## CoRu₃Ni₂Ga₆ (I4mm)
TM results
remark: doubtful: it includes the strain energy of another functional's geometry
energy of mixing from Co2NiGa3 and Ru2NiGa3 in the P4/mmm structure: -0.276 meV/atom